DFT results

When Mo(C₆H₆)₂ on unpassivated, bare Cu(111) (molecular adsorbate, areal density 1.14 nm⁻²) is calculated with r2SCAN+rVV10, the shortest nonbonded distance from C of the adsorbed species to Cu of the substrate surface is 2.89 Å.